Computed values

r²SCAN on HSE06 geometries predicts that a nearest-neighbor Al_{La}–Zr_{La} pair in A-lanthanum oxide (spin-1/2 center with charge 0, near-Cs symmetry) (remark: this charge is never the stable one) has a sum of Al atomic spin populations of 0.01 electrons, a sum of La atomic spin populations of 0.19 electrons, a sum of O atomic spin populations of 0.35 electrons and a sum of Zr atomic spin populations of 0.44 electrons.
LAK ΔSCF on r²SCAN geometries gives an In atom (neighbours O at 2.09, 2.17, 2.19 and 2.22 Å; H at 1.74 Å; nearest metal In at 3.27 Å; 1.74 Å from the defect) at interstitial H (charge -1; as H on metal; nearest metals In at 1.7 Å, In at 2.0 Å, In at 3.1 Å, In at 3.5 Å and Ga at 3.7 Å) in amorphous In-Ga-Zn oxide (In:Ga:Zn = 10:1:1) (remark: not checked against measurements; a learned potential made the glass; usually not the lowest form at this charge; without the cell's charged background, about 0.2 eV higher per unit of positive charge) a ΔBE(In 3d) relative to the In mean in the defect-free film of -0.10 eV.